{"compound": "Bi2VSbO8", "space_group": "P2/c", "system": "2 + 2 superlattice", "method": "DFT (LDA)", "remark": "doubtful: it includes the strain energy of another functional's geometry", "energy of formation [eV per atom]": -1.96}
{"compound": "CdMgSe4Zn2", "space_group": "Pmm2, no. 25", "method": "DFT-HSE06", "lattice constant a [Å]": 4.137, "lattice constant b [Å]": 4.139, "lattice constant c [Å]": 11.80, "density [g/cm³]": 4.792, "mean distance to the nearest neighbour [Å]": 2.522, "mean distance from Zn to its 4 nearest neighbours [Å]": 2.486}